First-principles data

Formula & Space group & System & Functional & Remark & Result \\
\hline
Ba$_2$BiCu$_4$Sn$_3$ & #115 & +2% (100) biaxial strain & BLYP & doubtful & density of states within about 0.2 eV of the Fermi level 0.555 states/eV per atom \\
Ag$_3$CuIn$_2$ & #38 & - & PBEsol & - & formation energy 0.0 eV per atom \\
Cd2TeSO8 & P-4m2 & at 1 GPa & DD-PBE0 & doubtful: the cell may not be fully relaxed & theoretical band gap 6.9 eV \\
CdLuSn$_2$ & #129 & - & r²SCAN & - & density 9.097 g/cm³; mean distance to the nearest neighbour 3.065 Å; lattice constant a 4.342 Å; lattice constant c 10.16 Å; mean distance from the Cd site to its 12 nearest neighbours 3.184 Å \\
Al$_2$CoIr$_2$MoTi$_2$ & #115 & - & MACE-MPA-0 (machine-learned potential) & - & formation energy -0.7 eV per atom \\
La$_3$MgO & #221 & - & r²SCAN+rVV10 & - & density of states within about 0.2 eV of the Fermi level 0.723 states/eV per atom \\
U2Rh2Sn & P4/mbm & +1.5% biaxial strain in the (001) plane & PET-OMat-S (machine-learned potential) & - & energy relative to the unstrained cell 3.172 meV/atom; mean in-plane stress, positive in tension 1.722 GPa \\
AlAs$_2$Hf$_5$Zr & #38 & - & r²SCAN & - & lattice constant a 3.848 Å; lattice constant b 12.62 Å; lattice constant c 7.272 Å; density 10.91 g/cm³; mean distance to the nearest neighbour 2.771 Å \\
LiY2RuO6 & C2/m & at 20 GPa & HSE06 & - & magnetic moment 0.3 μB per atom \\
HfCoGa2 & Cmcm & +2% biaxial strain in the (100) plane, other dimensions held & r²SCAN & - & density of states within about 0.2 eV of the Fermi level 0.415 states/eV per atom; mean in-plane stress, positive in tension 6.138 GPa \\
Mo$_3$Se$_6$Te$_2$Ti & #44 & +0.75% (010) biaxial strain & rev-vdW-DF2 & - & density of states within about 0.4 eV of the Fermi level 0.465 states/eV per atom; energy relative to the unstrained cell 1.024 meV/atom; mean in-plane stress, positive in tension 1.186 GPa \\
CoCu$_5$In$_4$ & #156 & - & SOGGA & - & formation energy 0.3 eV per atom \\